First-principles data

Within DFT (PBEsol), Pt5ZnSi in #123 is found to have a B_0 of 235 GPa.

Within r2SCAN+D3(BJ), C6F4I2 in #14 (under biaxial strain of +1% in the (001) plane) is found to have a conduction-band effective mass of 0.78 m₀.